First-principles data

rev-vdW-DF2 predicts that cyclo[CH(SiI₃)CHCHCHCH]* ⟶ cyclo[CH(SiI₂)CHCHCHCH]* + I* on Mo₃Si(110) with Si termination (remark: this method missed its lab check) has a forward activation barrier from the adsorbed reactant of 0.42 eV and an energy of the activated complex relative to the reactant in the gas phase of -1.94 eV.
rev-vdW-DF2 gives CF₃* → CF₂* + F* on Rh(211) (remark: this method missed its lab check) a forward activation barrier from the adsorbed reactant of 0.21 eV.
optB88-vdW//rev-vdW-DF2 predicts that the reaction HCOOH* → HCOO* + H* on Mo(110) precovered with 10.7 F per nm² (1.12 nm² cell) (remark: the same calculation in rev-vdW-DF2 missed its lab check on clean surfaces' barriers; the layer rearranges into a higher form than its reference, and a lower one may exist; the layer has a lower arrangement that the search missed; the barrier may be too high, as the path starts above the reactants' lowest state) has a forward activation barrier from the adsorbed reactant of 0.78 eV and an activation energy of the reverse reaction from the separately adsorbed products of 1.78 eV.
rev-vdW-DF2 predicts that HCOO* → HCO* + O* on Ru(101̄5) (remark: this method missed its lab check; a much lower path may exist) has a forward activation barrier from the adsorbed reactant of 1.16 eV.
RPBE//rev-vdW-DF2 gives cyclo[CH(SiH₃)CHCHCHCH]* ⟶ (Cp)* + SiH₃* on CoSi₂(110) with mixed Co/Si termination (remark: it probably has a faster way to split) a forward activation barrier from the adsorbed reactant of 2.33 eV and an energy of the activated complex relative to the reactant in the gas phase of 2.16 eV.
RPBE//rev-vdW-DF2 gives the reaction Al(CH3)2(Cp)* → Al(CH3)2* + (Cp)* on Al/Ir-terminated IrAl(110) a forward activation barrier from the adsorbed reactant of 0.46 eV and an energy of the activated complex relative to the reactant in the gas phase of -0.73 eV.
rev-vdW-DF2 gives the dissociation of adsorbed RuH₂(PF₃) into adsorbed RuH(PF₃) and adsorbed H on the Ru/Si-terminated (110) surface of CsCl-type RuSi (remark: this method missed its lab check) a forward activation barrier from the adsorbed reactant of 0.51 eV.
optB88-vdW//rev-vdW-DF2 predicts that the reaction CH2C* → CH2* + C* on Cu(111) (remark: the same calculation in rev-vdW-DF2 missed its lab check) has a forward activation barrier from the adsorbed reactant of 2.66 eV.
optB88-vdW//rev-vdW-DF2 gives SiBr₃N(CH₃)₂(a) → N(CH₃)₂(a) + SiBr₃(a) on the Si-terminated (111) surface of TiSi₂ with the C54 structure (remark: the same calculation in rev-vdW-DF2 missed its lab check; a lower path, on which other bonds change too, may exist; only an estimate, as no saddle converged; further bonds break past the saddle) a forward activation barrier from the adsorbed reactant of 1.06 eV and an energy of the activated complex relative to the reactant in the gas phase of 0.20 eV.
r2SCAN+rVV10//rev-vdW-DF2 gives the reaction Ta(NH2)Br3* → TaBr3* + NH2* on N-terminated ε-TaN(10-11) (remark: the same calculation in rev-vdW-DF2 missed its lab check; an earlier saddle may be higher; further bonds break past the saddle) a forward activation barrier from the adsorbed reactant of 0.73 eV.
rev-vdW-DF2 predicts that the elementary step MoO₂(NH₂)Cl* → MoO₂(NH)Cl* + H* on β-Mo₂N(001) (Mo/N termination) (remark: this method missed its lab check) has a forward activation barrier from the adsorbed reactant of 1.55 eV.
rev-vdW-DF2 predicts that the reaction CHCHCHCHC* → CCHCHCHC* + H* on Al-terminated γ-TiAl(110) (remark: this method missed its lab check) has a forward activation barrier from the adsorbed reactant of 0.34 eV.
rev-vdW-DF2 predicts that the reaction CH3NCH2* → CH3NCH* + H* on Ir(111) (remark: this method missed its lab check) has a forward activation barrier from the adsorbed reactant of 0.66 eV and an energy of the activated complex relative to the reactant in the gas phase of -1.32 eV.
r2SCAN+rVV10//rev-vdW-DF2 predicts that the reaction COOH* → CO2* + H* on Al-terminated Al3Ta(110) (remark: the same calculation in rev-vdW-DF2 missed its lab check; further bonds break past the saddle) has a forward activation barrier from the adsorbed reactant of 0.96 eV.
RPBE//rev-vdW-DF2 predicts that SiCl₃CH₃* → SiCl₂CH₃* + Cl* on Ni/Si-terminated NiSi(111) (remark: the reactant is unbound in this method, so this means little) has a forward activation barrier from the adsorbed reactant of 0.93 eV.
r2SCAN+rVV10//rev-vdW-DF2 gives Ti(N(CH₃)₂)(NH₃)* → Ti(NH₃)* + N(CH₃)₂* on the N/Ti-terminated TiN(100) surface (remark: the same calculation in rev-vdW-DF2 missed its lab check; only an estimate, as no saddle converged; the top lies below the separated reactants or products) a forward activation barrier from the adsorbed reactant of 1.05 eV.
r2SCAN+rVV10//rev-vdW-DF2 predicts that CH₃CH_ads → CH₃C_ads + H_ads on silicon-terminated tetragonal MoSi₂(112) (remark: the same calculation in rev-vdW-DF2 missed its lab check) has a forward activation barrier from the adsorbed reactant of 0.86 eV.
rev-vdW-DF2 predicts that CH₃CHC* → CH₂CHC* + H* on Ni(111) (remark: this method missed its lab check) has a forward activation barrier from the adsorbed reactant of 0.80 eV.
RPBE//rev-vdW-DF2 gives the reaction CNH* → NH* + C* on Ni-terminated δ-Ni2Si(100) (axes b < a < c) a forward activation barrier from the adsorbed reactant of 2.01 eV.
optB88-vdW//rev-vdW-DF2 predicts that the reaction cyclo[C(C)CCHCHCH]* → CCHCHCHCC* on Al/Ni-terminated NiAl(110) (remark: the same calculation in rev-vdW-DF2 missed its lab check) has a forward activation barrier from the adsorbed reactant of 0.57 eV.
RPBE//rev-vdW-DF2 gives the elementary step *Al(CH₃CH(CH₂)CH₃) → *Al + *CH₃CH(CH₂)CH₃ on the Al termination of Al₃Ti(110) a forward activation barrier from the adsorbed reactant of 1.24 eV.
optB88-vdW//rev-vdW-DF2 predicts that the reaction CCCC(C)O* → CCCCC* + O* on Al-terminated θ-CuAl2(001) (remark: the same calculation in rev-vdW-DF2 missed its lab check; the surface itself rearranges) has a forward activation barrier from the adsorbed reactant of 0.60 eV.
optB88-vdW//rev-vdW-DF2 predicts that the reaction Al(CH3CH(CH2)CH3)2(N(CH3)2)* → Al(CH3CH(CH2)CH3)2* + N(CH3)2* on Al/Sc-terminated Al3Sc(111) (remark: the same calculation in rev-vdW-DF2 missed its lab check) has a forward activation barrier from the adsorbed reactant of 0.70 eV and an energy of the activated complex relative to the reactant in the gas phase of -1.41 eV.